DFT results

formula  space group  method  shear modulus [GPa]  Young's modulus [GPa]
CsUOCl4  P4/m, No. 83  r2SCAN  12  30
cubic rubidium germanium tribromide  -  r²SCAN+rVV10  15  38
Zr5Pb3Se  P63/mcm  r2SCAN  63  159
Ti4Au4N3  R-3m, No. 166  r2SCAN  68.8  184
Th2Cu2ZnGe  P-6m2, No. 187  r2SCAN  34  91
HfTcP  P-62m, No. 189  r2SCAN  122  311
ZrCr2H  C2/m, No. 12  PBE  62  165
NdMg3  Fm-3m  PBE  26  65